DFT results

Task: estimate the DFT-r2SCAN result for CdY2S4 thiospinel.
Answer: mass density 3.90 g/cc, energy above the convex hull of competing phases -2 meV per atom and cohesive energy 4.97 eV atom⁻¹
In experiments on it, the density is 3.94 g/cm³ (spinel, calculated from X-ray cell).

Q: What does DD-r²SCANH with spin-orbit coupling give for CsSb2F7 (C2)?
A: The computed band-gap energy is 8.17 eV.

Task: estimate the DFT-r2SCAN result for AuRa3 (Immm).
Answer: energy above the convex hull of competing phases -3 meV per atom and DOS at EF 0.75 per eV per atom

Task: estimate the DFT-r2SCAN result for Rh2Zr3 (P63mc).
Answer: total magnetic moment per atom 0.00 μB per atom

Task: estimate the r²SCAN+U result for goethite (FeO2H).
Answer: total magnetic moment per atom 0.00 μB per atom

Task: estimate the isotropic Eliashberg theory in PBEsol result for Au3PtCa2Ba (Imm2).
Answer: Tc (isotropic Migdal–Eliashberg) 0.0 K

Task: estimate the at 0 K, r²SCAN+rVV10 result for defect chalcopyrite Ga2HgTe4.
Answer: largest linear electro-optic coefficient at constant strain 7.96 pm/V, highest clamped EO figure of merit n³r 252.6 pm/V and constant-strain n³r normalised by the permittivity along the field for the most favourable direction 18.14 pm/V

Task: estimate the DFT-r2SCAN result for Ho2Mg (Cmcm).
Answer: atomic volume 28.3 A^3/atom